Simulation summary

crystal; space group; method; remark; ΔH_f [eV per atom]
Ca₆SiGeN₆; R3; PBEsol; -; -1.09
Zn₄CdMgS₂Se₄; P1; r²SCAN-L; doubtful: it includes the strain energy of another functional's geometry; -0.91
Sn₂HfS₆; P3̄1m; LDA; doubtful: it includes the strain energy of another functional's geometry; -0.83
Zn₄PdAg₃Ba₂; C222; PBEsol; -; -0.25
Ni₃RhSe₈; P3̄m1; SOGGA11; doubtful: it includes the strain energy of another functional's geometry; -0.20
Ru₆Mn₂Nb₃Ta; I4mm; AM05; doubtful: it includes the strain energy of another functional's geometry; -0.13
AlZnNO; Pca2₁; PBEsol+D3; -; -1.69
Y₄SbBi₃; P2/c; r2SCAN; -; -1.21